Calculated properties

[r2SCAN+rVV10] bare Ru(0001), reaction [C6H15O3Si]* + Hf(OtBu)4 → OtBu* + [C6H15O3Si]Hf(OtBu)3* (Hf(OtBu)4 = tetrakis(tert-butoxo)hafnium) at a full inhibitor layer of trimethoxy(propyl)silane (bound by Si(nPr)(OMe)3 → SiC6H15O3* + ½ H2; 1.9 per nm²), less one molecule per cell,, 1.57 nm² cell (remark: an unconfirmed saddle): net Bader charge of the reacting Ru atom at the TS = 0.02 e, net Bader charge of the reacting Hf atom at the TS = 2.67 e